First-principles data

- CoP2PtW2 in Pmn21, #31, biaxially strained by -1.5% in the (001) plane, cell otherwise fixed: vdW-DF density of states N(E) averaged over approximately EF ± 0.4 eV 0.608 states/eV per atom
- O4TiW in Pmn21, #31, -2% (001) biaxial strain: r2SCAN meta-GGA density of states N(E) averaged over approximately EF ± 0.4 eV 0.389 states/eV per atom, strain energy Es 8.483 meV/atom, mean in-plane stress σ∥ (positive = tensile) -6.085 GPa